Simulation summary

| crystal | symmetry | case | observed | method | remark | result |
|---|---|---|---|---|---|---|
| triclinic copper selenite (CuSeO3) | P-1, No. 2 | at 8 GPa | CuSeO3 (phase not stated) at ambient pressure: band gap 3.9 eV | GW (G0W0@HSE06) | not the ground state | calculated energy gap 4.25 eV |
| hexagonal NbPtCu | P-6m2, No. 187 | - | - | BLYP | - | volume 15.7 Å³ per atom |
| epsilon-Ag3Sn | - | +1% biaxial strain in the (001) plane | - | r²SCAN | without LO-TO splitting | highest-frequency Γ mode without LO–TO splitting 146 cm⁻¹ |
| orthorhombic SrAu2MgGe | Imm2, No. 44 | - | - | LDA | doubtful: it includes the strain energy of another functional's geometry | heat of formation -0.57 eV atom⁻¹ |
| orthorhombic Sc6Ir3Ni2Pd | Cmmm, No. 65 | - | - | PET-OMat-S (machine-learned potential) | - | polycrystalline shear modulus in the Voigt-Reuss-Hill approximation 54.09 GPa; modulus of elasticity (Hill average) 142.3 GPa; frequency of the highest optical mode at Γ in the computed cell 309.9 cm⁻¹; E_mix (ref. Sc2IrPd and Sc2IrNi, both P4/mmm) 7.309 meV/atom; Poisson's ratio (Voigt–Reuss–Hill average) 0.315; longitudinal sound velocity vl (polycrystalline) 4.766 km/s |
| tetragonal zinc tin phosphide (ZnSnP2) | P-4m2, No. 115 | +1.6% biaxial strain in the (001) plane | ZnSnP2 (chalcopyrite, I-42d): band gap 1.45 eV (300 K, direct, undoped) | HSE06 | - | calculated smallest direct gap 1.256 eV |
| trigonal Sc2InGaO6 | P-3m1, No. 164 | -1% uniaxial strain along [0001] | - | HSE06 | - | cell length a 3.376 Å; cell length c 12.29 Å; theoretical density 5.069 g/cc; mean NN distance 2.060 Å; shortest O–X distance (X in the first shell) 1.949 Å; longest O bond length in the first coordination shell 2.207 Å |
| tetragonal Pd5SbGe | P4/mmm, No. 123 | - | - | PBEsol | - | heat of formation -0.48 eV atom⁻¹ |